- Li2WO4 in I-42d: r²SCAN self-trapping energy of the electron polaron 1.17 eV, energy of the self-trapped electron level below the conduction band edge 2.60 eV
- Na3TaO4 in P2/c: r²SCAN self-trapping energy of the electron polaron 0.87 eV, energy of the self-trapped electron level below the conduction band edge 2.25 eV, depth of the small electron polaron state localised on tantalum 2.25 eV